{"compound": "ScGeTaO6", "space_group": "P42nm, #102", "method": "r²SCAN", "average Bader charge of Sc [e]": 2.15, "average Bader charge of Ge [e]": 2.58, "average Bader charge of Ta [e]": 3.05, "average Bader charge of O [e]": -1.30}
{"compound": "BaZn(SeO3)2", "space_group": "P21/c, #14", "method": "r²SCAN", "average Bader charge of Ba [e]": 1.70, "average Bader charge of Zn [e]": 1.37, "average Bader charge of Se [e]": 2.02, "average Bader charge of O [e]": -1.18}
{"compound": "RuRhPt6", "space_group": "P4/mmm, #123", "method": "r²SCAN", "average Bader charge of Ru [e]": 0.58, "average Bader charge of Rh [e]": 0.24, "average Bader charge of Pt [e]": -0.14}
{"compound": "Al5C3N", "space_group": "P63/mmc, #194", "method": "r²SCAN", "average Bader charge of Al [e]": 2.40, "average Bader charge of C [e]": -3.15, "average Bader charge of N [e]": -2.56}
{"compound": "CeCoGa", "space_group": "C2/m, #12", "method": "r²SCAN", "average Bader charge of Ce [e]": 1.07, "average Bader charge of Co [e]": -0.65, "average Bader charge of Ga [e]": -0.42}
{"compound": "Ba2ZnThTe5", "space_group": "Cmc21, #36", "method": "r²SCAN+rVV10", "average Bader charge of Ba [e]": 1.42, "average Bader charge of Zn [e]": 0.53, "average Bader charge of Th [e]": 2.04, "average Bader charge of Te [e]": -1.08}
{"compound": "Rb2LiLuBr6", "space_group": "Fm-3m", "method": "r²SCAN+rVV10", "average Bader charge of Rb [e]": 0.88, "average Bader charge of Li [e]": 0.91, "average Bader charge of Lu [e]": 2.03, "average Bader charge of Br [e]": -0.78}
{"compound": "Ba2Pt4SnSb3", "space_group": "P-4m2", "method": "r²SCAN", "average Bader charge of Ba [e]": 1.31, "average Bader charge of Pt [e]": -1.02, "average Bader charge of Sn [e]": 0.54, "average Bader charge of Sb [e]": 0.31}
{"compound": "C18H15ClN4O2", "space_group": "P-1", "method": "r²SCAN+rVV10", "average Bader charge of C [e]": 0.20, "average Bader charge of H [e]": 0.23, "average Bader charge of O [e]": -1.24, "average Bader charge of N [e]": -0.93, "average Bader charge of Cl [e]": -0.76}
{"compound": "Ca3CuAl3Ge2", "space_group": "P-62m, #189", "method": "r²SCAN", "average Bader charge of Ca [e]": 1.33, "average Bader charge of Cu [e]": -1.52, "average Bader charge of Al [e]": 0.55, "average Bader charge of Ge [e]": -2.06}
{"compound": "MgSnGeCl6", "space_group": "P42nm, #102", "method": "r²SCAN+rVV10", "average Bader charge of Mg [e]": 1.74, "average Bader charge of Sn [e]": 1.38, "average Bader charge of Ge [e]": 1.22, "average Bader charge of Cl [e]": -0.72}
{"compound": "SrMgAg", "space_group": "P-62m, #189", "method": "r²SCAN", "average Bader charge of Sr [e]": 1.29, "average Bader charge of Mg [e]": 0.90, "average Bader charge of Ag [e]": -2.19}
{"compound": "Sc3Ag2Zn4", "space_group": "C2/m, #12", "method": "r²SCAN", "average Bader charge of Sc [e]": 1.54, "average Bader charge of Ag [e]": -1.13, "average Bader charge of Zn [e]": -0.59}
{"compound": "Ti6FeAl2", "space_group": "P-62m, #189", "method": "r²SCAN", "average Bader charge of Ti [e]": 0.89, "average Bader charge of Fe [e]": -2.30, "average Bader charge of Al [e]": -1.52}
{"compound": "Rb6SrCl8", "space_group": "Fm-3m, #225", "method": "r²SCAN+rVV10", "average Bader charge of Rb [e]": 0.86, "average Bader charge of Sr [e]": 1.61, "average Bader charge of Cl [e]": -0.85}
{"compound": "Ti5Co6Ni", "space_group": "Immm, #71", "method": "r²SCAN", "average Bader charge of Ti [e]": 1.34, "average Bader charge of Co [e]": -1.06, "average Bader charge of Ni [e]": -0.35}
{"compound": "KAu(SO4)2", "space_group": "C2/c, #15", "method": "r²SCAN", "average Bader charge of K [e]": 0.92, "average Bader charge of Au [e]": 1.33, "average Bader charge of S [e]": 4.01, "average Bader charge of O [e]": -1.28}
{"compound": "Zr6RhZn", "space_group": "R-3", "method": "r²SCAN", "average Bader charge of Zr [e]": 0.63, "average Bader charge of Rh [e]": -2.38, "average Bader charge of Zn [e]": -1.38}
{"compound": "Zn2NiWO6", "space_group": "P21/c, #14", "method": "r²SCAN+U", "average Bader charge of Zn [e]": 1.39, "average Bader charge of Ni [e]": 1.38, "average Bader charge of W [e]": 3.20, "average Bader charge of O [e]": -1.23}
{"compound": "ScMg4Pd5", "space_group": "P4/mmm, #123", "method": "r²SCAN", "average Bader charge of Sc [e]": 1.60, "average Bader charge of Mg [e]": 1.58, "average Bader charge of Pd [e]": -1.58}
{"compound": "Fe4O4(AsO4)3", "space_group": "P-43m, #215", "method": "r²SCAN+U", "average Bader charge of Fe [e]": 2.01, "average Bader charge of As [e]": 2.86, "average Bader charge of O [e]": -1.04}
{"compound": "BaSrCu2Sn4", "space_group": "Amm2, #38", "method": "r²SCAN", "average Bader charge of Ba [e]": 1.23, "average Bader charge of Sr [e]": 1.40, "average Bader charge of Cu [e]": -0.40, "average Bader charge of Sn [e]": -0.46}
{"compound": "AgSe2O5", "space_group": "Pbcn, #60", "method": "r²SCAN", "average Bader charge of Ag [e]": 1.12, "average Bader charge of Se [e]": 2.07, "average Bader charge of O [e]": -1.05}
{"compound": "ZnMn2O8", "space_group": "P-3", "method": "r²SCAN+rVV10", "average Bader charge of Zn [e]": 1.52, "average Bader charge of Mn [e]": 2.10, "average Bader charge of O [e]": -0.72}